In8CuCoPd2 (P422) by revPBE → bulk modulus 64 GPa
FeB-type zirconium monogermanide, (100) surface, t_film = 7.0 Å by DFT (LDA) → density of states N(E) averaged over approximately E_F ± 0.2 eV 0.532 states/eV per atom
quartz (silica) (P3121), substitutional Al impurity at the Si site (AlSi), 1 of 9 replaced by DFT-PBE → ⟨d⟩ from the doped site to its 4 NNs 1.745 Å
SrCu2Sb2 (P4/nmm), (110) surface, 9.0 Å film by DFT-PBEsol → work function 4.1 eV